Calculated properties

hexagonal La2O3 [P-3m1], vacancy–nitrogen defect pair (V(O)–N(O)), charge-state-specific ground-state geometry
functional: HSE06 hybrid DFT
remark: its two charges lie on unlike sites or axes; not checked against measurements
(1+/0) level relative to the valence band maximum: 3.85 eV
pressure coefficient of ε(+1/0) − E_V: 16 meV/GPa
pressure derivative of the (+1/0) level depth below the conduction-band minimum: -11 meV/GPa

InGaZnO4 in the amorphous state, Zn atom (bonded to 4 O at 1.94 to 2.05 Å), pristine structure from quench run 1
functional: HSE06 on r2SCAN geometries
remark: such values missed their lab check; a learned potential made the glass
nuclear quadrupole coupling constant C_Q of ⁶⁷Zn: -18.1 MHz

bare W(110), reaction HfCp2Cl2 → Hf(C5H5)2Cl* + Cl* (HfCp2Cl2 = dichlorobis(cyclopentadienyl)hafnium) at a full inhibitor layer of bis(dimethylamino)dimethylsilane (bound by SiMe2(NMe2)2 → SiC4H12N* + C2H6N*; 1.3 per nm²), 1.48 nm² cell
functional: r2SCAN+rVV10
remark: its electronic state is in doubt; the inhibitors move aside, over an unknown barrier
reacting Hf-Cl distance at the transition state: 3.35 Å
reacting Cl-W distance at the transition state: 3.01 Å

bare Ru(0001), reaction Hf(NMe2)4 → C8H23HfN4* + H* (by C-H scission; Hf(NMe2)4 = tetrakis(dimethylamido)hafnium) at a full inhibitor layer of bis(dimethylamino)dimethylsilane (bound by SiMe2(NMe2)2 → SiC6H17N2* + ½ H2; 1.9 per nm²), 1.57 nm² cell
functional: r2SCAN+rVV10
remark: the inhibitors move aside, over an unknown barrier
reacting C-H distance at the transition state: 1.65 Å
reacting H-Ru distance at the transition state: 2.11 Å
reacting C-Ru distance at the transition state: 2.49 Å

a-In–Ga–Zn–O with cation ratio In:Ga:Zn = 5:1:3, O atom (neighbours Zn at 1.96 Å (which has 4 O), Zn at 1.98 Å (4 O), In at 2.16 Å (5 O), In at 2.28 Å (6 O)), quenched sample no. 3, free of defects, convolved with a 1 eV broadening function, energies calibrated on the observed peak of ZnO
functional: r2SCAN with a full core hole
remark: such values missed their lab check; a learned potential made the glass
photon energy at which the O K-edge absorption cross section first reaches 0.25 Mb: 532.02 eV
centre of gravity of the oxygen K-edge X-ray absorption spectrum over 528–548 eV: 538.29 eV
1st peak energy in O K-XANES (of 2 peaks): 533.9 eV
O K-edge XAS peak position (peak 2 of 2): 537.4 eV

zinc blende GaAs, boron replacing gallium (B(Ga)), charge 0, Td symmetry, local vibrational mode: the only one, 3-fold degenerate
functional: PBEsol at r2SCAN's lattice
harmonic mode frequency ω (64-site supercell, Brillouin zone sampled at one point): 506 cm⁻¹

an isolated pair of neutral Ba and Bi atoms, lowest electronic state found, spin-unrestricted
functional: scalar-relativistic PBE0
remark: unlike r2SCAN's
difference between the numbers of majority- and minority-spin electrons at 0.7 Å: 3

isolated Nb⁰–Xe⁰ atom pair, lowest electronic state found, classical scattering, repulsive part of the potential, vs. center-of-mass energy
functional: scalar-relativistic LDA
remark: not checked against measurements
momentum-transfer cross section at 100 eV: 5.78 Å²
momentum-transfer cross section at 300 eV: 3.59 Å²
momentum-transfer cross section at 1000 eV: 1.93 Å²
momentum-transfer cross section at 3000 eV: 1.04 Å²

gaseous IMe⁺, doublet, cation of: 1,3-dimethylimidazol-2-ylidene
functional: ωB97X-D3(BJ)
Hirshfeld charge on each CH3 group: 0.26 e
q_Hirshfeld per N atom: 0.00 e
Hirshfeld charge on each CH group: 0.14 e
Hirshfeld atomic charge of the C with no bonds to H: 0.20 e
ρ_spin per CH3 group (Hirshfeld): 0.01
Hirshfeld atomic spin population of each N: 0.05

HfO2, O primary knock-on atom (PKA), monoclinic baddeleyite structure, axes a < b < c, β = 99°, bonded to 3 Hf, 192-atom cell at 0 K, kicked along [-1 -0.35 0.36], 68° from pointing at a bonded neighbour, on a line that passes 0.8 Å from the Hf atom 3.5 Å ahead, one trajectory after a recoil of 35.7 eV
functional: r2SCAN molecular dynamics
primary knock-on atom (PKA) kinetic energy E_k at a simulation time of 312.26 fs: 0.05 eV
primary knock-on atom (PKA) kinetic energy E_k at a simulation time of 469.75 fs: 0.03 eV

Hf(MeCp)2Me(OMe) adsorbed on Si0.5Ge0.5(100)-(2×1), with one H on each dimer atom, intact molecule, surface coverage 0.41 nm^-2
functional: r2SCAN+rVV10
remark: one random arrangement of the alloy
closest-contact distance between adsorbate Hf and surface H atoms not bonded to each other: 3.47 Å
largest Δd(Hf-C) on adsorption: 0.047 Å
largest change in C–C bond distance upon adsorption: -0.013 Å

the gas-phase ion-pair formation e⁻ + SiMe3(NHMe) → SiMe2(NHMe)⁺ + CH3⁻ + e⁻
functional: B2GP-PLYP-D3(BJ)//ωB97X-D3(BJ)
remark: not checked against measurements
E_th (thermochemical, 0 K): 9.30 eV

CoHCl(ads) on Co(0001)
functional: rev-vdW-DF2
net Bader charge of the adsorbate: -0.42 e
work function change upon adsorption at one adsorbate per 0.85 nm²: -0.07 eV
maximum harmonic vibrational wavenumber of the adsorbate: 1313 cm⁻¹

wurtzite Al0.67Sc0.33N with Hf on 12.5% of the cation sites and compensating vacancies on 4.17% of the cation sites, stress-free, one quasi-random Al24Sc16Hf6N48 cell
functional: r2SCAN+rVV10
v_L along c at constant D: 7.25 km s⁻¹

amorphous Al2O3 surface with 7.2 F atoms per nm², reaction F* + MoOCl4 → MoOFCl4* (bound by one of its O in the place of that F), 1.11 nm² of surface per supercell
functional: r2SCAN+rVV10
remark: one patch of a glass that a learned potential made; the slab has a lower form
newly formed Mo-F bond length in the product: 2.08 Å
newly formed O-Al bond length in the product: 1.82 Å

Ga2O3 in the amorphous state, Ga atom (neighbours O at 1.91, 1.98, 2.01, 2.03 and 2.29 Å; nearest metal Ga at 2.81 Å; 1.71 Å from the defect) with the most spin in its sphere at an O vacancy (charge +1; the missing O was bonded to 3 Ga; nearest metals Ga at 1.7 Å, Ga at 2.0 Å, Ga at 2.8 Å, Ga at 3.1 Å and Ga at 3.4 Å)
functional: LAK on r2SCAN geometries
remark: not checked against measurements; a learned potential made the glass; it may ionize in a larger cell; the isotropic part lacks core polarization; this form is never the stable one in HSE06
⁶⁹Ga isotropic HFC constant: 1672 MHz
⁶⁹Ga hyperfine tensor eigenvalue closest to zero: 1634 MHz
intermediate-magnitude ⁶⁹Ga A-tensor principal component: 1636 MHz
⁶⁹Ga hyperfine coupling A_zz (largest-magnitude principal value): 1747 MHz